{"compound": "melt-quenched amorphous InGaZnO4 (quench rate 270 K/ps)", "system": "O atom (bonded to 1 In, 1 Ga and 1 Zn at 1.88 to 2.11 Å), no defects, quench #7", "method": "LAK on r2SCAN geometries", "remark": "such values missed their lab check; a learned potential made the glass", "¹⁷O quadrupolar coupling constant C_Q [MHz]": 5.37}
{"compound": "amorphous oxide with a metal composition of In:Ga:Zn = 1:1:4", "system": "O atom (bonded to 1 In and 3 Zn; 2.98 Å from the defect) at an O vacancy holding one H (charge -1; as H on metal; the missing O was bonded to 1 In and 2 Zn; nearest metals Zn at 1.9 Å, Zn at 1.9 Å, In at 2.5 Å, Zn at 3.0 Å and Ga at 3.1 Å)", "method": "HSE06 on r2SCAN geometries", "remark": "such values missed their lab check; a learned potential made the glass; metals trap two of the electrons, and in HSE06 such forms are almost never as stable as charge +1; includes a lasting rearrangement of the glass", "¹⁷O quadrupolar coupling constant C_Q [MHz]": 3.99}
{"compound": "amorphous oxide with a metal composition of In:Ga:Zn = 1:2:1", "system": "O atom (bonded to 1 In and 3 Zn at 1.88 to 2.15 Å), no defects, quench #2", "method": "r²SCAN", "remark": "such values missed their lab check; a learned potential made the glass; the sign means little, as η is near 1", "¹⁷O quadrupolar coupling constant C_Q [MHz]": -1.76, "asymmetry parameter of the nuclear quadrupole interaction": 0.90}
{"compound": "amorphous gallium zinc oxide with an atomic Ga:Zn ratio of 1:5", "system": "O atom (bonded to 4 Zn at 1.97 to 2.09 Å), no defects, quench #1", "method": "HSE06 on r2SCAN geometries", "remark": "such values missed their lab check; a learned potential made the glass", "¹⁷O quadrupolar coupling constant C_Q [MHz]": 1.48}
{"compound": "amorphous In-Zn oxide (In:Zn = 1:2)", "system": "O atom (bonded to 2 In and 3 Zn at 2.07 to 2.60 Å), defect-free, quenched sample 1", "method": "HSE06 on r2SCAN geometries", "remark": "such values missed their lab check; a learned potential made the glass", "¹⁷O quadrupolar coupling constant C_Q [MHz]": -2.78}
{"compound": "amorphous oxide with a metal composition of In:Ga:Zn = 2:1:1", "system": "O atom (bonded to 2 In and 2 Zn; 2.63 Å from the defect) at an O vacancy holding one H (charge -1; as H on metal; the missing O was bonded to 3 In and 1 Zn; nearest metals In at 2.0 Å, In at 2.1 Å, Zn at 2.3 Å, In at 2.5 Å and Zn at 3.3 Å)", "method": "r²SCAN", "remark": "such values missed their lab check; a learned potential made the glass; it may ionize in a larger cell; metals trap two of the electrons, and in HSE06 such forms are almost never as stable as charge +1; includes a lasting rearrangement of the glass", "¹⁷O quadrupolar coupling constant C_Q [MHz]": -1.55, "asymmetry parameter of the nuclear quadrupole interaction": 0.81}
{"compound": "amorphous oxide with a metal composition of In:Ga:Zn = 1:3:6", "system": "O atom (neighbours Zn at 1.93 Å (which has 4 O), Zn at 1.97 Å (4 O), Zn at 1.98 Å (3 O), Zn at 2.01 Å (3 O); 1.94 Å from the defect) at an O vacancy holding one H (charge -1; as H on metal; the missing O was bonded to 1 Ga and 3 Zn; nearest metals Zn at 1.4 Å, Zn at 1.4 Å, Zn at 1.6 Å, Zn at 3.4 Å and Zn at 3.4 Å)", "method": "HSE06 on r2SCAN geometries", "remark": "such values missed their lab check; a learned potential made the glass; metals trap two of the electrons, and in HSE06 such forms are almost never as stable as charge +1; the sign means little, as η is near 1", "¹⁷O quadrupolar coupling constant C_Q [MHz]": -2.27, "asymmetry parameter of the nuclear quadrupole interaction": 0.85}
{"compound": "amorphous oxide with a metal composition of In:Ga:Zn = 2:1:2", "system": "O atom (bonded to 2 In and 1 Zn; 2.40 Å from the defect) at an O vacancy (charge +2; the missing O was bonded to 2 In, 1 Ga and 1 Zn; nearest metals Zn at 1.9 Å, Ga at 2.0 Å, In at 2.4 Å, In at 2.6 Å and Ga at 3.3 Å)", "method": "r²SCAN", "remark": "such values missed their lab check; a learned potential made the glass", "¹⁷O quadrupolar coupling constant C_Q [MHz]": -5.22, "asymmetry parameter of the nuclear quadrupole interaction": 0.64}